Simulation summary

[PBE+D3(BJ)] SnMoS4 (space group P-6m2), V substituting for Mo, 1 in 4: unit-cell parameter a = 3.373 Å, lattice parameter c = 11.74 Å, average distance from the impurity site to the 6 nearest atoms = 2.408 Å, volume change per atom = -0.923 %
[DFT (LDA)] GaN (gallium(III) nitride): calculated band gap Eg = 2.05 eV [experimental value: band gap = 3.5 eV (wurtzite, 300 K)]
[DFT-r2SCAN] ScTaGe4 (space group F222, #22), (110) surface, 6.6-Å-thick slab: average DOS within approximately ±0.2 eV of the Fermi level = 0.407 states/eV per atom
[PET-MAD-S 1.6 (machine-learned potential)] NaLiAg2Cl4 (space group Pmm2, #25), Pb-on-Li substitution (PbLi), substitution level 1/4: ΔE_sub = 2.71 eV